rearranged form of bare monoclinic HfO2(001), then modified (O replaced by 2 F: 0.9 per nm²), recoil ejection of Hf from the surface, kick along the outward normal to the Hf atom, which has 5 Hf-O and 1 Hf-F bonds to the surface and lies 1.20 Å below the highest atom, 1.06 nm² cell at 0 K, one trajectory after a recoil of 18.36 eV, the departing fragment being the kicked atoms with any ligands that hung on them, less any that have broken away; r2SCAN molecular dynamics; m_sph of the departing fragment at t = 115.26 fs: 0.00 μB; m_sph of the departing fragment at t = 145.26 fs: 0.00 μB; m_sph of the departing fragment at t = 180.13 fs: 0.00 μB; m_sph of the departing fragment at t = 219.9 fs: 0.02 μB